Calculated properties

Task: estimate the DD-RSH-CAM result for substitutional gold on the zinc site in zinc selenide (ZnSe).
Answer: nearest-neighbour Au–Se distance, charge state +1 2.49 angstrom, off-center displacement of Au (charge state +1) 0.24 angstrom, nearest-neighbour Au–Se distance, charge state 0 2.54 angstrom, off-center displacement of Au (charge state 0) 0.08 angstrom, nearest-neighbour Au–Se distance, charge state -1 2.48 angstrom and off-center displacement of Au (charge state -1) 0.37 angstrom